{"compound": "Ag3TeSe3Br", "space_group": "R3m", "system": "P substituting for Se, 1 in 12", "method": "HSEsol", "calculated largest Eg near the Fermi energy [eV]": 0.708, "calculated HOMO-LUMO energy gap ΔEHL [eV]": 0.708, "total spin magnetic moment of the cell [Bohr magnetons]": 1, "maximum local spin moment [Bohr magnetons]": 0.358}